1. rutile F<sub>2</sub>Mg (P4<sub>2</sub>/mnm, No. 136), W<sub>Mg</sub>: r²SCAN with HSE06 band edges (remark: spin-orbit coupling matters here, and is left out; less sure for a partly filled d or f shell; a charge may not be stable; the host's gap may be too narrow) (0/−2) defect level above the top of the valence band 9.17 eV, (0/−2) defect level below the bottom of the conduction band 0.30 eV
2. GaInO<sub>4</sub>Zn (P2/m, No. 10), V<sub>O</sub>, cation-ordered model, O sublattice site surrounded by 1 Ga + 3 In at 2.15 Å on average, spin moment 0 μB at charge +2 and 1 μB at charge +1, higher-energy local minimum at charge +1: HSE06 (remark: one charge is never the lowest (negative U)) (+2/+1) defect level above the top of the valence band 2.83 eV, (+2/+1) defect level below the bottom of the conduction band 0.19 eV
3. HfZrO4 (Cmmm), interstitial As: G0W0 from r²SCAN + r²SCAN relaxation energies (remark: a lower state may be missing; the carriers may be the host's own; a charge may not be stable; the host's gap may be too narrow; the carriers probably lie mostly on the host's atoms; not converged with the cell's size; not checked against measurements) (−4/−5) defect level above the top of the valence band 5.16 eV
4. monoclinic As2Se3 (P21/c), interstitial W: r²SCAN+rVV10 with HSE06 band edges (remark: a lower state may be missing; spin-orbit coupling matters here, and is left out; less sure for a partly filled d or f shell) (+2/+1) defect level above the top of the valence band 0.49 eV, (+2/+1) defect level below the bottom of the conduction band 1.51 eV, (+1/0) defect level above the top of the valence band 0.89 eV, (+1/0) defect level below the bottom of the conduction band 1.10 eV, (0/−2) defect level above the top of the valence band 1.51 eV, (0/−2) defect level below the bottom of the conduction band 0.49 eV
5. substitutional defect Ga_In in an unsupported InSe sheet one monolayer thick: rev-vdW-DF2 (remark: such values missed their lab check) (+2/+1) defect level above the top of the valence band -1.11 eV, (+2/+1) defect level below the bottom of the conduction band 2.57 eV, absolute (+2/+1) transition level (vacuum level = 0) -7.27 eV, (+1/0) defect level above the top of the valence band -0.27 eV, (+1/0) defect level below the bottom of the conduction band 1.73 eV, absolute (+1/0) transition level (vacuum level = 0) -6.43 eV
6. rutile O<sub>2</sub>Sn (P4<sub>2</sub>/mnm, No. 136), Si<sub>Sn</sub>: r²SCAN with HSE06 band edges + a polaron self-interaction correction (remark: the host's gap may be too narrow) (+1/0) defect level above the top of the valence band 0.73 eV, (+1/0) defect level below the bottom of the conduction band 2.13 eV
7. N replacing one Se atom in an isolated Janus WSSe monolayer of 2H type: rev-vdW-DF2 (remark: such values missed their lab check) (+1/0) defect level above the top of the valence band -0.19 eV, (+1/0) defect level below the bottom of the conduction band 1.94 eV, absolute (+1/0) transition level (vacuum level = 0) -5.83 eV, (0/−1) defect level above the top of the valence band 0.74 eV, (0/−1) defect level below the bottom of the conduction band 1.01 eV, absolute (0/-1) transition level (vacuum level = 0) -4.90 eV
8. cubic AsB, Ta<sub>B</sub>: HSE06 (remark: spin-orbit coupling matters here, and is left out; less sure for a partly filled d or f shell) (+1/0) defect level above the top of the valence band 0.75 eV, (+1/0) defect level below the bottom of the conduction band 1.08 eV, (0/−1) defect level above the top of the valence band 1.26 eV, (0/−1) defect level below the bottom of the conduction band 0.57 eV
9. O<sub>3</sub>W (P2<sub>1</sub>/c, No. 14), Al<sub>i</sub>: DD-RSH-CAM (remark: a lower state may be missing; a less sure level; this method missed its lab check) (+3/+2) defect level above the top of the valence band 3.48 eV, (+3/+2) defect level below the bottom of the conduction band 0.39 eV
10. beta-Si3N4 (P63/m), interstitial Rh, net spin 2 μB at charge +1 and 1 μB at charge 0: HISS (remark: this method missed its lab check) (+1/0) defect level above the top of the valence band 3.83 eV, (+1/0) defect level below the bottom of the conduction band 2.79 eV
11. free-standing 2H-phase WSe<sub>2</sub> monolayer with one Se atom replaced by OH: HSE06 (remark: such values missed their lab check) (+1/0) defect level above the top of the valence band 1.44 eV, (+1/0) defect level below the bottom of the conduction band 0.63 eV, absolute (+1/0) transition level (vacuum level = 0) -4.03 eV
12. LiNbO3-type LiO<sub>3</sub>Ta, Ar<sub>i</sub>: HSE06 (remark: the carriers may be the host's own; a lower state may be missing; the guest may have taken a host atom's site; the host's gap is unsure; this method missed its lab check) (+2/0) defect level above the top of the valence band 1.80 eV, (+2/0) defect level below the bottom of the conduction band 3.69 eV
13. rhombohedral Sb<sub>2</sub>Te<sub>3</sub>, C<sub>Te</sub>, Wyckoff position 6c, coordinated by 3 Sb at an average distance of 3.00 Å: DD-RSH-CAM + a hydrogenic model with r²SCAN's band mass (remark: an unsure finite-size correction; spin-orbit coupling matters here, and is left out; this method missed its lab check) (0/−1) defect level above the top of the valence band 0.00 eV, (0/−1) defect level below the bottom of the conduction band 0.28 eV, (−1/−2) defect level above the top of the valence band 0.00 eV, (−1/−2) defect level below the bottom of the conduction band 0.28 eV
14. diamond-cubic Ge, Al<sub>Ge</sub>: r²SCAN with HSE06 band edges + a hydrogenic model with r²SCAN's band mass (remark: an unsure finite-size correction; spin-orbit coupling matters here, and is left out; this method missed its lab check) (0/−1) defect level above the top of the valence band 0.01 eV, (0/−1) defect level below the bottom of the conduction band 0.75 eV [lab value: Ge (Fd-3m): defect level above the valence band 0.0102 eV (for Al, acceptor, ionization energy); Ge (diamond, Fd-3m): defect level above the valence band 0.0102 eV (for Al, acceptor, substitutional)]
15. CaF2 (Fm-3m), interstitial Ti: DD-RSH-CAM (remark: a lower state may be missing; the guest may have taken a host atom's site; less sure for a partly filled d or f shell; the host's gap may be too wide; this method missed its lab check) (+4/+3) defect level above the top of the valence band 5.08 eV, (+4/+3) defect level below the bottom of the conduction band 8.27 eV, (+3/+2) defect level above the top of the valence band 6.75 eV, (+3/+2) defect level below the bottom of the conduction band 6.60 eV
16. a vacancy of Hf beside a vacancy of S in free-standing monolayer 1T-HfS2: dielectric-dependent range-separated hybrid r²SCAN (remark: one charge is never the lowest in HSE06 (negative U); such values missed their lab check) (+2/+1) defect level above the top of the valence band 1.28 eV, (+2/+1) defect level below the bottom of the conduction band 1.77 eV, absolute (+2/+1) transition level (vacuum level = 0) -6.21 eV, (+1/0) defect level above the top of the valence band 0.57 eV, (+1/0) defect level below the bottom of the conduction band 2.48 eV, absolute (+1/0) transition level (vacuum level = 0) -6.92 eV
17. hexagonal BN, Co<sub>i</sub>: HSE06 (remark: a lower state may be missing; less sure for a partly filled d or f shell; the host's gap may be too narrow; this method missed its lab check) (+1/0) defect level above the top of the valence band 4.31 eV, (+1/0) defect level below the bottom of the conduction band 1.20 eV, (0/−1) defect level above the top of the valence band 4.82 eV, (0/−1) defect level below the bottom of the conduction band 0.69 eV
18. Al<sub>7</sub>InN<sub>8</sub> (Cm, No. 8), W<sub>i</sub>, atomically ordered alloy: DD-RSH-CAM (remark: a lower state may be missing; spin-orbit coupling matters here, and is left out; less sure for a partly filled d or f shell; an unsure finite-size correction; this method missed its lab check) (+6/+4) defect level above the top of the valence band 0.68 eV, (+6/+4) defect level below the bottom of the conduction band 4.54 eV
19. cubic diamond (C), Ru<sub>C</sub>: G0W0 from r²SCAN + r²SCAN relaxation energies (remark: less sure for a partly filled d or f shell; the host's gap may be too narrow; not converged with the cell's size; not checked against measurements) (+1/0) defect level above the top of the valence band 0.54 eV, (0/−1) defect level above the top of the valence band 5.23 eV
20. monoclinic HfO<sub>2</sub>, Os<sub>Hf</sub>, N↑ − N↓ equivalent to 2 μB at q = 0 and 1 μB at q = -1: HISS (remark: this method missed its lab check) (0/−1) defect level above the top of the valence band 4.07 eV, (0/−1) defect level below the bottom of the conduction band 2.50 eV
21. C on S's site beside C on S's site in the same plane in free-standing monolayer 2H-MoS2: HSE06 (remark: such values missed their lab check) (+1/0) defect level above the top of the valence band -0.13 eV, (+1/0) defect level below the bottom of the conduction band 2.36 eV, absolute (+1/0) transition level (vacuum level = 0) -6.51 eV, (0/−1) defect level above the top of the valence band 1.50 eV, (0/−1) defect level below the bottom of the conduction band 0.72 eV, absolute (0/-1) transition level (vacuum level = 0) -4.87 eV
22. cubic In<sub>2</sub>O<sub>3</sub>, Ru<sub>In</sub>, site 8a, first coordination shell 6 × O, average site–O distance 2.18 Å: DD-RSH-CAM (remark: less sure for a partly filled d or f shell; the carriers may be the host's own; a charge may not be stable; the host's gap may be too wide) (+3/+2) defect level above the top of the valence band 1.05 eV, (+3/+2) defect level below the bottom of the conduction band 2.63 eV
23. anatase O<sub>2</sub>Ti (I4<sub>1</sub>/amd, No. 141), N<sub>O</sub>: HSE06 (remark: an unsure finite-size correction; the host's gap is unsure; not checked against measurements) (+5/+4) defect level above the top of the valence band 2.05 eV, (+5/+4) defect level below the bottom of the conduction band 1.63 eV
24. bromellite (BeO), Mo<sub>Be</sub>: DD-RSH-CAM (remark: less sure for a partly filled d or f shell; the carriers may be the host's own; a charge may not be stable; the host's gap may be too wide) (+4/+3) defect level above the top of the valence band 1.32 eV, (+4/+3) defect level below the bottom of the conduction band 10.35 eV